Computed values

formula	space group	functional	remark	result
La2Pt5Ga4	Fmmm	DFT-r2SCAN	-	average volume of lanthanum atoms by Bader partitioning 21.8 Å^3; average volume of platinum atoms by Bader partitioning 22.7 Å^3; average volume of gallium atoms by Bader partitioning 14.1 Å^3
LaAl3AmO7	P21, #4	DFT-r2SCAN	-	abs(m_spin) on Am (SOC) 6.04 μB; total spin magnetic moment with spin-orbit coupling 6.84 μB per formula unit
Ca8IrBi2	C2/m, #12	DFT-r2SCAN	-	EFG V_zz (Bi) 12.2 ×10²¹ V/m²; EFG asymmetry (Bi) 0.27; Bi quadrupolar coupling constant C_Q (absolute value) 125 MHz; maximum bismuth nuclear quadrupole resonance (NQR) frequency 20.7 MHz
RbCaMn2I8	P-3	r2SCAN+U+rVV10	-	density of electronic states at ε_F 0.62 per eV per atom
Cs2NaTiOF5	I4mm, #107	r2SCAN shifted to the HSE06 gap	-	direct absorption edge (α = 1 μm⁻¹) 5.98 eV; calculated E_onset − E_g 0.04 eV; direct absorption edge (α = 10 μm⁻¹) 6.85 eV; coefficient of direct absorption for 589 nm light 0.00 per μm; ideal solar cell efficiency for a 0.5 μm thick absorber with direct absorption only 0.0 %
TiPtAl	P-62m, #189	DFT-r2SCAN	-	reflectance at 450 nm 56 %; reflectance at 550 nm 56 %; reflectance at 633 nm 57 %; reflectance at 650 nm 58 %
Cd2P2O7·2H2O	P-1, #2	DFT-HSE06	-	calculated direct gap E_g^dir 5.36 eV; calculated electronic band gap E_g with SOC included 5.29 eV
NaTl	Cmcm	DFT-r2SCAN	-	wavelength of the reflectance dip 450 nm; minimum reflectance of the dip 62 %
SrLaPd2	P21/m, #11	DFT-r2SCAN	-	mean imaginary part of the interband dielectric function from 800 to 2500 nm 19
La2Ru2Zn15	R-3m, #166	DFT-r2SCAN	metallic, and in good metals electrons carry most of the heat	B/G 1.89; v_l 4.58 km s⁻¹; transverse speed of sound 2.55 km s⁻¹; mean sound velocity v_m 2.84 km s⁻¹; Debye temperature 335 K; glass limit of κ_lat 0.85 W/mK
LaCeH2Se2	P-6m2, #187	r2SCAN shifted to the HSE06 gap	-	n_o(589 nm) 2.55; refractive index along the c axis at 589 nm 2.51
LiSr2Pd4As3	P-4m2	DFT-r2SCAN	-	Pd 4d orbital occupancy per atom 9.4; Pd 4d-band center vs. E_F (occupied states) -3.24 eV; As 4s orbital occupancy per atom 1.7; As 4s-band center vs. E_F (occupied states) -11.47 eV; As 4p orbital occupancy per atom 4.0; As 4p-band center vs. E_F (occupied states) -3.47 eV